compound & symmetry & system & method & result & experiment \\
\hline
InGa2Al3P6 & Pm & (010) biaxial strain, ε = +1% & GGA-PBEsol & a-axis lattice constant 5.565 angstrom; b-axis length 3.883 angstrom; lattice parameter c 11.86 angstrom; density ρ 3.375 g/cc; avg. NN distance r_NN 2.386 angstrom; shortest Ga–neighbor distance in the first coordination shell 2.368 angstrom & - \\
PtPdGe2 & Pmn21 & -1% strain applied along the [100] axis & GGA-PBE & a-axis lattice constant 3.657 angstrom; b-axis length 5.838 angstrom; lattice parameter c 6.257 angstrom; density ρ 11.11 g/cc; avg. NN distance r_NN 2.514 angstrom; shortest Pd–neighbor distance in the first coordination shell 2.509 angstrom & - \\
In5GaAl2P6Sb2 & Pm & - & r²SCAN & a-axis lattice constant 7.202 angstrom; b-axis length 4.161 angstrom; lattice parameter c 13.95 angstrom; density ρ 4.545 g/cc; avg. NN distance r_NN 2.503 angstrom; angle between the a and c axes of the conventional cell 99.89 deg & - \\
ordered Si0.25Ge1.75Mo & Pm & (001) biaxial strain, ε = +0.5% & GGA-PBEsol & a-axis lattice constant 6.310 angstrom; b-axis length 3.438 angstrom; lattice parameter c 8.490 angstrom; density ρ 8.296 g/cc; avg. NN distance r_NN 2.569 angstrom; shortest Si–neighbor distance in the first coordination shell 2.492 angstrom & - \\
MgIn2S4 (magnesium indium sulfide) & Fd-3m & - & GGA-PBEsol & a-axis lattice constant 10.76 angstrom; density ρ 4.079 g/cc; avg. NN distance r_NN 2.507 angstrom & a = 10.708 Å (spinel), density = 4.132 g/cm³ (spinel, X-ray density) \\
DyCo12Ga & Fm-3c & - & GGA-PBE & a-axis lattice constant 11.22 angstrom & - \\
CsAuO2 & Cmcm & - & GGA-PBEsol & a-axis lattice constant 5.146 angstrom; b-axis length 12.35 angstrom; lattice parameter c 6.047 angstrom; density ρ 6.254 g/cc; avg. NN distance r_NN 2.230 angstrom & - \\
ordered Ta0.5Nb0.5Ru & P4mm & - & r²SCAN & a-axis lattice constant 3.052 angstrom; lattice parameter c 27.28 angstrom; density ρ 12.44 g/cc; avg. NN distance r_NN 2.694 angstrom; shortest Ru–neighbor distance in the first coordination shell 2.633 angstrom; maximum distance from Ru to its first-shell neighbors 3.298 angstrom & - \\
PtCoOSe & R3m & -1.5% strain applied along the [11-20] axis & GGA-PBE & a-axis lattice constant 3.144 angstrom; lattice parameter c 20.04 angstrom; density ρ 10.25 g/cc; avg. NN distance r_NN 2.073 angstrom; shortest Co–neighbor distance in the first coordination shell 2.052 angstrom; maximum distance from Co to its first-shell neighbors 2.246 angstrom & - \\
CaCeCo2O6 & R32 & at 2 GPa & GGA-PBEsol & a-axis lattice constant 5.318 angstrom; lattice parameter c 12.31 angstrom; density ρ 6.511 g/cc; avg. NN distance r_NN 1.962 angstrom; average of the 6 shortest interatomic distances from the Co site 1.895 angstrom & - \\
CaNi2O4 & I41/a & (001) biaxial strain, ε = +3.6% & GGA-PBEsol & a-axis lattice constant 5.810 angstrom; lattice parameter c 9.264 angstrom; density ρ 4.704 g/cc; avg. NN distance r_NN 1.901 angstrom; shortest Ca–neighbor distance in the first coordination shell 2.440 angstrom; maximum distance from Ca to its first-shell neighbors 2.514 angstrom & - \\
Nb2ZrMoO8 & Pmm2 & +3% strain applied along the [010] axis & GGA-PBEsol & a-axis lattice constant 3.626 angstrom; b-axis length 3.456 angstrom; lattice parameter c 9.940 angstrom; density ρ 6.677 g/cc; avg. NN distance r_NN 2.082 angstrom; shortest O–neighbor distance in the first coordination shell 2.036 angstrom & - \\
FeCoPdAu & Pmmm & - & GGA-PBEsol & a-axis lattice constant 3.730 angstrom; b-axis length 3.799 angstrom; lattice parameter c 3.812 angstrom; density ρ 12.85 g/cc; avg. NN distance r_NN 2.662 angstrom; shortest Co–neighbor distance in the first coordination shell 2.662 angstrom & - \\
KMgYN2 & P-4m2 & under an applied pressure of 3 GPa & GGA-PBEsol & a-axis lattice constant 4.050 angstrom; lattice parameter c 6.012 angstrom; density ρ 3.037 g/cc; avg. NN distance r_NN 2.356 angstrom & - \\
In2Ga5N7 & I-4m2 & - & GGA-PBEsol & a-axis lattice constant 3.267 angstrom; lattice parameter c 32.66 angstrom; density ρ 6.444 g/cc; avg. NN distance r_NN 1.984 angstrom; shortest Ga–neighbor distance in the first coordination shell 1.957 angstrom; maximum distance from Ga to its first-shell neighbors 1.965 angstrom & - \\
RbC8 & Fddd & - & r²SCAN & a-axis lattice constant 4.956 angstrom; b-axis length 8.584 angstrom; density ρ 2.513 g/cc; avg. NN distance r_NN 1.621 angstrom; shortest Rb–neighbor distance in the first coordination shell 3.162 angstrom; maximum distance from Rb to its first-shell neighbors 3.186 angstrom & a = 4.95, c = 22.78 Å (on the paper's own axes) \\
In4Te2SeS & P3m1 & (0001) biaxial strain, ε = +1.5% & PBE+D3(BJ) & a-axis lattice constant 4.209 angstrom; lattice parameter c 16.76 angstrom; density ρ 5.331 g/cc; avg. NN distance r_NN 2.735 angstrom; shortest S–neighbor distance in the first coordination shell 2.618 angstrom; maximum distance from S to its first-shell neighbors 2.618 angstrom & - \\
Nb4BPTe2 & P-3m1 & (0001) biaxial strain, ε = -0.75% & GGA-PBE & a-axis lattice constant 3.580 angstrom; lattice parameter c 12.97 angstrom; density ρ 7.710 g/cc; avg. NN distance r_NN 2.508 angstrom; shortest P–neighbor distance in the first coordination shell 2.420 angstrom; maximum distance from P to its first-shell neighbors 2.420 angstrom & - \\
NaLaTi2O6 (sodium lanthanum titanate) & I-42m & - & GGA-PBEsol & a-axis lattice constant 5.405 angstrom; lattice parameter c 7.797 angstrom; density ρ 5.156 g/cc; avg. NN distance r_NN 2.055 angstrom; shortest Ti–neighbor distance in the first coordination shell 1.947 angstrom; maximum distance from Ti to its first-shell neighbors 1.949 angstrom & - \\
Y2Sc3N5 & R-3m & (0001) biaxial strain, ε = -1.5% & GGA-PBE & a-axis lattice constant 3.260 angstrom; lattice parameter c 40.76 angstrom; density ρ 5.083 g/cc; avg. NN distance r_NN 2.312 angstrom; shortest N–neighbor distance in the first coordination shell 2.282 angstrom; maximum distance from N to its first-shell neighbors 2.381 angstrom & - \\
SrEuTi2O6 & Fm-3m & under an applied pressure of 12 GPa & GGA-PBEsol & a-axis lattice constant 7.630 angstrom; density ρ 6.450 g/cc; avg. NN distance r_NN 2.065 angstrom & - \\
Sb4Ga2Se6Te3 & - & atomically thin sheet & GGA-PBE & a-axis lattice constant 4.088 angstrom; b-axis length 20.10 angstrom; avg. NN distance r_NN 2.618 angstrom; out-of-plane distance between the outermost atoms 8.941 angstrom; shortest Se–neighbor distance in the first coordination shell 2.407 angstrom; maximum distance from Se to its first-shell neighbors 3.060 angstrom & - \\
rock-salt hafnium nitride & Fm-3m & - & GGA-PBEsol & a-axis lattice constant 4.507 angstrom; density ρ 13.97 g/cc; avg. NN distance r_NN 2.253 angstrom & a = 4.51 Å (cubic, combustion-synthesized powder), density = 14 g/cm³ \\
InScGaAlO6 & R3 & - & GGA-PBEsol & a-axis lattice constant 5.127 angstrom; lattice parameter c 13.95 angstrom; density ρ 5.527 g/cc; avg. NN distance r_NN 1.953 angstrom; shortest Ga–neighbor distance in the first coordination shell 1.955 angstrom; maximum distance from Ga to its first-shell neighbors 2.073 angstrom & - \\